Within r²SCAN, the (10-10) surface plane of rhombohedral RuNi (R-3m) (3.7 Å film) is found to have a density of states within about 0.2 eV of the Fermi level of 1.877 states/eV per atom.
The (100) surface of alpha-MoSi2 (I4/mmm) (8.0 Å film) was studied in PBEsol, where its density of states within about 0.2 eV of the Fermi level equals 0.575 states/eV per atom.
The (11-20) surface plane of trigonal TiTaC (P3m1) (6.1 Å film) was studied in optB88-vdW, where its density of states within about 0.2 eV of the Fermi level equals 0.805 states/eV per atom.
Within r²SCAN+D4, a sheet of In2GaS4 (P3m1) (2 layers) is found to have a density of states within about 0.2 eV of the Fermi level of 0.418 states/eV per atom.
Within PBE, the (110) surface plane of tetragonal VMnN (I4₁md) (4.2 Å film) (remark: doubtful) is found to have a density of states within about 0.2 eV of the Fermi level of 0.770 states/eV per atom, a spin polarisation near the Fermi level of -25.19 % and a largest spin moment on one atom of 1.998 μB.
Within RPBE, the (001) surface of MnP-type NiSi (Pnma) (5.5 Å film) is found to have a density of states within about 0.2 eV of the Fermi level of 0.578 states/eV per atom.
orthorhombic Au₃In (Pmmn) was studied in PBE, where its density of states within about 0.2 eV of the Fermi level equals 0.304 states/eV per atom.
Within PBEsol, rhombohedral PbSiGe₂ (R3m) is found to have a density of states within about 0.2 eV of the Fermi level of 0.138 states/eV per atom.
The (110) surface plane of B2 NiAl (Pm-3m) (8.1 Å film) was studied in PBE, where its density of states within about 0.2 eV of the Fermi level equals 0.492 states/eV per atom.
Within PBEsol, monoclinic KVSe₂ (C2/c) is found to have a density of states within about 0.2 eV of the Fermi level of 0.665 states/eV per atom.
A free-standing 2D crystal of rhombohedral YZrCl₂ (R3m) (2 layers) was studied in PBE+D3(BJ), where its density of states within about 0.2 eV of the Fermi level equals 0.917 states/eV per atom.
hcp Ag (P63/mmc) was studied in LDA+SOC, where its density of states within about 0.2 eV of the Fermi level equals 0.299 states/eV per atom.